{"compound": "ordered Ga0.5Al0.5N", "space_group": "P3m1", "system": "neutral V(Ga) (site 1 of 2), 32-atom host supercell", "method": "HSEsol", "net spin magnetic moment per cell [Bohr magnetons]": 3, "largest on-site spin moment [Bohr magnetons]": 0.525}
{"compound": "GaAl2As3 (11-20) surface", "space_group": "P3m1", "system": "10.1 Å thick", "method": "r²SCAN", "computed E_gap [eV]": 1.12}
{"compound": "Zn6P3I2Br", "space_group": "P31m", "method": "PBEsol", "B0 [GPa]": 31}
{"compound": "Ge3Si3N8", "space_group": "Pm", "system": "B substituting for Si (site 1 of 3), 1 in 6", "method": "PBEsol", "energy of substitution [eV]": 3.07}